{"compound": "amorphous In₃GaZn₂O₈ capped with amorphous Al₂O₃", "system": "O vacancy with added H (charge +3; 1.2 Å into the amorphous In3GaZn2O8 from the interface; nearest its centre are H at 0.0 Å, O at 1.0 Å and O at 1.9 Å) in a stack", "method": "PBEsol on HSE06 geometries", "remark": "atoms' shifts narrowly missed their lab check; one small model of the interface; includes a wider rearrangement of the stack; atoms move off their sites; the passivant doesn't stay bonded at the defect", "change in initial-state O 1s binding energy caused by the defect at one atom 2.9 Å from its centre [eV]": 0.76, "change in initial-state O 1s binding energy caused by the defect at one atom 3.0 Å from its centre [eV]": 0.64, "change in initial-state O 1s binding energy caused by the defect at one atom 3.3 Å from its centre [eV]": -0.33, "initial-state In 3d core-electron binding energy shift (ΔCEBE) induced by the defect on one atom lying 3.3 Å from its centre, the lower in value of 2 classes at that radius [eV]": 0.52, "defect-induced initial-state In 3d binding-energy shift for one atom 3.3 Å from the defect center (higher-valued of 2 site types at that distance) [eV]": 0.58, "change in initial-state O 1s binding energy caused by the defect at one atom 3.4 Å from its centre [eV]": 0.32}
{"compound": "amorphous SiO₂ capped with amorphous HfO₂", "system": "interstitial O (charge -2; 1.4 Å into the amorphous SiO2 from the interface; nearest its centre are O at 0.0 Å, Si at 1.6 Å and Hf at 2.0 Å) in a stack", "method": "PBEsol on HSE06 geometries", "remark": "atoms' shifts narrowly missed their lab check; one small model of the interface; includes a wider rearrangement of the stack", "change in initial-state O 1s binding energy caused by the defect at one atom 3.0 Å from its centre [eV]": -0.46, "change in initial-state O 1s binding energy caused by the defect at one atom 3.2 Å from its centre [eV]": -0.17, "change in initial-state Si 2p binding energy caused by the defect at one atom 3.3 Å from its centre [eV]": -0.54, "change in initial-state O 1s binding energy caused by the defect at one atom 3.3 Å from its centre [eV]": -0.43, "initial-state O 1s core-electron binding energy shift (ΔCEBE) induced by the defect on one atom lying 3.4 Å from its centre, the lower in value of 2 classes at that radius [eV]": -0.46, "defect-induced initial-state O 1s binding-energy shift for one atom 3.4 Å from the defect center (higher-valued of 2 site types at that distance) [eV]": -0.33}
{"compound": "amorphous Al₂O₃ sandwiched between Mo(110) electrodes with 6.2 additional O atoms/nm²", "system": "N on O's site (1.0 Å outside the electrode's outer plane; nearest its centre are N at 0.0 Å, Al at 1.9 Å and Mo at 2.0 Å) in a stack", "method": "PBEsol on r2SCAN geometries", "remark": "atoms' shifts narrowly missed their lab check; one small model of the interface; the stack has a lower, rebuilt form; includes a wider rearrangement of the stack; atoms move off their sites", "defect-induced initial-state O 1s binding-energy shift for one atom 3.5 Å from the defect center (higher-valued of 2 site types at that distance) [eV]": 0.06, "initial-state Mo 3d core-electron binding energy shift (ΔCEBE) induced by the defect on one atom lying 3.7 Å from its centre, the lower in value of 2 classes at that radius [eV]": 0.08, "defect-induced initial-state Mo 3d binding-energy shift for one atom 3.7 Å from the defect center (higher-valued of 2 site types at that distance) [eV]": 0.30, "change in initial-state Al 2p binding energy caused by the defect at one atom 3.8 Å from its centre [eV]": -0.09}
{"compound": "Al2O3 on In-terminated InP(001)", "system": "In dangling bond (backed by two P and one O) (charge 0; spin moment 1 μB; 0.4 Å into the InP from the interface; nearest its centre are In at 0.0 Å, O at 2.2 Å and P at 2.6 Å) in a stack", "method": "PBEsol on HSE06 geometries", "remark": "atoms' shifts narrowly missed their lab check; one small model of the interface", "change in initial-state O 1s binding energy caused by the defect at one atom 4.3 Å from its centre [eV]": 0.07}
{"compound": "Al₂O₃/GaN(0001) stack", "system": "interstitial H (charge +1; 2.6 Å into the amorphous Al2O3 from the interface at the Ga face (0001) of GaN; nearest its centre are H at 0.0 Å, O at 1.0 Å and Al at 2.3 Å) in a stack", "method": "PBEsol on HSE06 geometries", "remark": "atoms' shifts narrowly missed their lab check; one small model of the interface; the glass has partly ordered", "change in initial-state O 1s binding energy caused by the defect at one atom 1.0 Å from its centre [eV]": 2.16, "change in initial-state Al 2p binding energy caused by the defect at one atom 2.3 Å from its centre [eV]": 0.87, "change in initial-state Al 2p binding energy caused by the defect at one atom 2.4 Å from its centre [eV]": 0.70, "initial-state O 1s core-electron binding energy shift (ΔCEBE) induced by the defect on one atom lying 2.4 Å from its centre, the lower in value of 2 classes at that radius [eV]": 0.46, "defect-induced initial-state O 1s binding-energy shift for one atom 2.4 Å from the defect center (higher-valued of 2 site types at that distance) [eV]": 0.53, "change in initial-state O 1s binding energy caused by the defect at one atom 2.5 Å from its centre [eV]": 0.34}